monoclinic (P21/c) ZrO2 with Ga on 6.25% of the cation sites and compensating vacancies on 1.56% of the O sites, stress-free, one quasi-random Zr30Ga2O63 cell
functional: r²SCAN+rVV10
effective CN of Ga: 5.1
average first-shell bond length of Ga: 1.982 Å
effective CN of Zr: 6.6
average first-shell bond length of Zr: 2.134 Å
effective CN of O: 3.4
average first-shell bond length of O: 2.127 Å

layered hexagonal (held flat) GaN with Mg on 4.17% of the cation sites and Hf on 4.17% of the cation sites, stress-free, one quasi-random Ga44Mg2Hf2N48 cell
functional: r²SCAN+rVV10
effective CN of Ga: 3.6
average first-shell bond length of Ga: 1.946 Å
effective CN of Mg: 4.2
average first-shell bond length of Mg: 2.079 Å
effective CN of Hf: 4.5
average first-shell bond length of Hf: 2.078 Å

wurtzite-type GaN with lithium substituted on 2.08% and titanium on 4.17% of the cation sites, fully relaxed, single Ga45Ti2LiN48 SQS
functional: r²SCAN+rVV10
effective CN of Ga: 4.0
average first-shell bond length of Ga: 1.944 Å
effective CN of Ti: 4.0
average first-shell bond length of Ti: 1.926 Å
effective CN of Li: 4.0
average first-shell bond length of Li: 2.023 Å

wurtzite GaN containing 8.33 at.% lutetium relative to total cations, (0001) film, +2% biaxial strain, one Ga44Lu4N48 SQS
functional: r²SCAN+rVV10
effective CN of Ga: 4.0
average first-shell bond length of Ga: 1.969 Å
effective CN of Lu: 4.0
average first-shell bond length of Lu: 2.168 Å
effective CN of N: 3.9
average first-shell bond length of N: 1.978 Å

GaN in the flat-layer P6_3/mmc-type hexagonal structure (planarity imposed), 16.7% of cation sites occupied by Y, epitaxially strained to the (0001) plane of the wurtzite phase at +2% biaxial strain, single Ga40Y8N48 SQS
functional: r²SCAN+rVV10
effective CN of Ga: 3.2
average first-shell bond length of Ga: 1.908 Å
effective CN of Y: 4.4
average first-shell bond length of Y: 2.215 Å
effective CN of N: 3.1
average first-shell bond length of N: 1.928 Å

sphalerite-structure GaN:Sc (33.3 at.% of cations), fully relaxed, single Ga32Sc16N48 SQS
functional: r²SCAN+rVV10
effective CN of Ga: 4.0
average first-shell bond length of Ga: 1.962 Å
effective CN of Sc: 4.0
average first-shell bond length of Sc: 2.074 Å
effective CN of N: 3.9
average first-shell bond length of N: 1.992 Å

wurtzite GaN with Li on 8.33% of the cation sites and P on 8.33% of the cation sites, stress-free, one quasi-random Ga40Li4P4N48 cell
functional: r²SCAN+rVV10
effective CN of Ga: 3.7
average first-shell bond length of Ga: 1.926 Å
effective CN of Li: 3.9
average first-shell bond length of Li: 2.007 Å
effective CN of P: 3.8
average first-shell bond length of P: 1.688 Å

zincblende Ga0.75Sc0.25N containing compensating cation vacancies (2.08% of cation sites) and nitrogen vacancies (2.08% of nitrogen sites), fully relaxed, single Ga35Sc12N47 SQS
functional: r²SCAN+rVV10
effective CN of Ga: 3.9
average first-shell bond length of Ga: 1.950 Å
effective CN of Sc: 3.9
average first-shell bond length of Sc: 2.068 Å
effective CN of N: 3.8
average first-shell bond length of N: 1.974 Å

layered hexagonal (held flat) GaN with Zn on 12.5% of the cation sites and Hf on 12.5% of the cation sites, stress-free, one quasi-random Ga36Zn6Hf6N48 cell
functional: r²SCAN+rVV10
effective CN of Ga: 3.6
average first-shell bond length of Ga: 1.952 Å
effective CN of Hf: 4.4
average first-shell bond length of Hf: 2.080 Å
effective CN of Zn: 3.6
average first-shell bond length of Zn: 2.032 Å

layered hexagonal polymorph of GaN with its layers kept planar, in-plane lattice fixed to that of wurtzite (0001) at -1% biaxial strain
functional: r²SCAN+rVV10
effective CN of Ga: 3.0
average first-shell bond length of Ga: 1.816 Å
effective CN of N: 3.0
average first-shell bond length of N: 1.816 Å

polar orthorhombic Hf0.5Zr0.5O2 whose cation sites are 6.25% Gd and 6.25% Ga, with 3.12% of the O sites vacant to compensate, fully relaxed, single Hf14Zr14Gd2Ga2O62 SQS
functional: r²SCAN+rVV10
effective CN of Ga: 5.2
average first-shell bond length of Ga: 1.978 Å
effective CN of O: 3.3
average first-shell bond length of O: 2.126 Å

zb-GaN:Sr,Zr with Sr on 16.7% and Zr on 16.7% of cation sites, fully relaxed, single Ga32Sr8Zr8N48 SQS
functional: r²SCAN+rVV10
effective CN of Ga: 3.9
average first-shell bond length of Ga: 1.968 Å
effective CN of Zr: 4.0
average first-shell bond length of Zr: 2.081 Å
effective CN of Sr: 4.0
average first-shell bond length of Sr: 2.431 Å

Ga0.75Sc0.25N in the flat-layer P6_3/mmc-type hexagonal structure (planarity imposed), 8.33% of cation sites occupied by Lu, fully relaxed, single Ga32Sc12Lu4N48 SQS
functional: r²SCAN+rVV10
effective CN of Ga: 3.9
average first-shell bond length of Ga: 1.996 Å
effective CN of Lu: 4.7
average first-shell bond length of Lu: 2.193 Å
effective CN of Sc: 4.6
average first-shell bond length of Sc: 2.127 Å

ZrO2, tetragonal, S.G. P42/nmc, cation sites 6.25% Ga and 6.25% Ta, fully relaxed, single Zr28Ga2Ta2O64 SQS
functional: r²SCAN+rVV10
effective CN of Ga: 4.0
average first-shell bond length of Ga: 1.884 Å
effective CN of Zr: 6.4
average first-shell bond length of Zr: 2.139 Å
effective CN of Ta: 5.9
average first-shell bond length of Ta: 2.005 Å

wurtzite GaN with In on 8.33% of the cation sites, (0001) film at -1% biaxial strain, one quasi-random Ga44In4N48 cell
functional: r²SCAN+rVV10
effective CN of Ga: 4.0
average first-shell bond length of Ga: 1.939 Å
effective CN of In: 4.0
average first-shell bond length of In: 2.103 Å
effective CN of N: 3.9
average first-shell bond length of N: 1.947 Å

zinc blende GaN with Zn on 8.33% of the cation sites and Hf on 8.33% of the cation sites, stress-free, one quasi-random Ga40Zn4Hf4N48 cell
functional: r²SCAN+rVV10
effective CN of Ga: 4.0
average first-shell bond length of Ga: 1.949 Å
effective CN of Hf: 4.0
average first-shell bond length of Hf: 2.035 Å
effective CN of Zn: 4.0
average first-shell bond length of Zn: 2.027 Å

polar orthorhombic (Pca21) ZrO2 with Ga on 6.25% of the cation sites and Nb on 6.25% of the cation sites, fully relaxed, single Zr28Ga2Nb2O64 SQS
functional: r²SCAN+rVV10
effective CN of Ga: 5.5
average first-shell bond length of Ga: 2.014 Å
effective CN of Zr: 6.6
average first-shell bond length of Zr: 2.139 Å
effective CN of Nb: 6.3
average first-shell bond length of Nb: 2.033 Å

GaN in the flat-layer P6_3/mmc-type hexagonal structure (planarity imposed), 33.3% of cation sites occupied by Y, epitaxially strained to the (0001) plane of the wurtzite phase at -2% biaxial strain, single Ga32Y16N48 SQS
functional: r²SCAN+rVV10
effective CN of Ga: 3.2
average first-shell bond length of Ga: 1.872 Å
effective CN of Y: 4.1
average first-shell bond length of Y: 2.213 Å
effective CN of N: 2.8
average first-shell bond length of N: 1.919 Å

wurtzite-type GaN with magnesium substituted on 25% and tungsten on 8.33% of the cation sites, fully relaxed, single Ga32Mg12W4N48 SQS
functional: r²SCAN+rVV10
effective CN of Ga: 3.8
average first-shell bond length of Ga: 1.942 Å
effective CN of W: 3.9
average first-shell bond length of W: 1.871 Å
effective CN of Mg: 3.8
average first-shell bond length of Mg: 2.052 Å

wurtzite GaN containing 25 at.% lanthanum relative to total cations, fully relaxed, single Ga36La12N48 SQS
functional: r²SCAN+rVV10
effective CN of Ga: 3.9
average first-shell bond length of Ga: 1.973 Å
effective CN of La: 4.1
average first-shell bond length of La: 2.369 Å
effective CN of N: 3.3
average first-shell bond length of N: 1.996 Å

wurtzite GaN containing 33.3 at.% erbium relative to total cations, fully relaxed, single Ga32Er16N48 SQS
functional: r²SCAN+rVV10
effective CN of Ga: 4.0
average first-shell bond length of Ga: 1.971 Å
effective CN of Er: 4.0
average first-shell bond length of Er: 2.211 Å
effective CN of N: 3.6
average first-shell bond length of N: 2.018 Å

GaN in the flat-layer P6_3/mmc-type hexagonal structure (planarity imposed), 8.33% of cation sites occupied by Sc, epitaxially strained to the (0001) plane of the wurtzite phase at -3% biaxial strain, single Ga44Sc4N48 SQS
functional: r²SCAN+rVV10
effective CN of Ga: 3.2
average first-shell bond length of Ga: 1.849 Å
effective CN of Sc: 4.2
average first-shell bond length of Sc: 2.058 Å
effective CN of N: 3.2
average first-shell bond length of N: 1.857 Å

GaN:Mg,O (layered hexagonal, planarity enforced, Mg = 4.17% of cations, O = 4.17% of anions), fully relaxed, single Ga46Mg2N46O2 SQS
functional: r²SCAN+rVV10
effective CN of Ga: 3.6
average first-shell bond length of Ga: 1.938 Å
effective CN of Mg: 4.1
average first-shell bond length of Mg: 2.054 Å
effective CN of N: 3.6
average first-shell bond length of N: 1.943 Å

wurtzite GaN containing 25 at.% yttrium relative to total cations, fully relaxed, single Ga36Y12N48 SQS
functional: r²SCAN+rVV10
effective CN of Ga: 4.0
average first-shell bond length of Ga: 1.965 Å
effective CN of Y: 4.0
average first-shell bond length of Y: 2.227 Å
effective CN of N: 3.7
average first-shell bond length of N: 1.998 Å

layered hexagonal (held flat) GaN with Lu on 16.7% of the cation sites, clamped to the wurtzite phase's (0001) plane at 0% biaxial strain, one quasi-random Ga40Lu8N48 cell
functional: r²SCAN+rVV10
effective CN of Ga: 3.1
average first-shell bond length of Ga: 1.859 Å
effective CN of Lu: 4.2
average first-shell bond length of Lu: 2.133 Å
effective CN of N: 2.9
average first-shell bond length of N: 1.878 Å

wurtzite-type GaN with zinc substituted on 8.33% and hafnium on 8.33% of the cation sites, (0001) film, -2% biaxial strain, one Ga40Zn4Hf4N48 SQS
functional: r²SCAN+rVV10
effective CN of Ga: 4.0
average first-shell bond length of Ga: 1.930 Å
effective CN of Zn: 4.0
average first-shell bond length of Zn: 2.009 Å
effective CN of Hf: 4.0
average first-shell bond length of Hf: 2.024 Å

layered hexagonal (held flat) Ga0.75Sc0.25N with Al on 8.33% of the cation sites, stress-free, one quasi-random Ga32Sc12Al4N48 cell
functional: r²SCAN+rVV10
effective CN of Ga: 4.0
average first-shell bond length of Ga: 1.987 Å
effective CN of Al: 4.2
average first-shell bond length of Al: 1.955 Å
effective CN of Sc: 4.7
average first-shell bond length of Sc: 2.119 Å

wurtzite GaN with Ca on 25% of the cation sites and Si on 25% of the cation sites, stress-free, one quasi-random Ga24Ca12Si12N48 cell
functional: r²SCAN+rVV10
effective CN of Ga: 3.8
average first-shell bond length of Ga: 1.952 Å
effective CN of Ca: 4.1
average first-shell bond length of Ca: 2.283 Å
effective CN of Si: 3.7
average first-shell bond length of Si: 1.760 Å

sphalerite-structure Ga0.75Sc0.25N:In (2.08 at.% of cations), fully relaxed, single Ga35Sc12InN48 SQS
functional: r²SCAN+rVV10
effective CN of Ga: 4.0
average first-shell bond length of Ga: 1.959 Å
effective CN of Sc: 4.0
average first-shell bond length of Sc: 2.069 Å
effective CN of In: 4.0
average first-shell bond length of In: 2.122 Å

wurtzite GaN containing 50 at.% scandium relative to total cations, (0001) film, -3% biaxial strain, one Ga24Sc24N48 SQS
functional: r²SCAN+rVV10
effective CN of Ga: 4.0
average first-shell bond length of Ga: 1.950 Å
effective CN of Sc: 4.0
average first-shell bond length of Sc: 2.064 Å
effective CN of N: 3.9
average first-shell bond length of N: 1.999 Å

GaN:Zn,Nb (16.7 and 8.33 cat%, respectively), layered hexagonal structure with the layers fixed flat, fully relaxed, single Ga36Zn8Nb4N48 SQS
functional: r²SCAN+rVV10
effective CN of Ga: 3.7
average first-shell bond length of Ga: 1.953 Å
effective CN of Zn: 3.6
average first-shell bond length of Zn: 2.017 Å
effective CN of Nb: 3.9
average first-shell bond length of Nb: 1.977 Å

wurtzite GaN with Li on 4.17% of the cation sites and Nb on 4.17% of the cation sites, stress-free, one quasi-random Ga44Li2Nb2N48 cell
functional: r²SCAN+rVV10
effective CN of Ga: 3.9
average first-shell bond length of Ga: 1.943 Å
effective CN of Li: 3.9
average first-shell bond length of Li: 2.036 Å
effective CN of Nb: 4.0
average first-shell bond length of Nb: 1.948 Å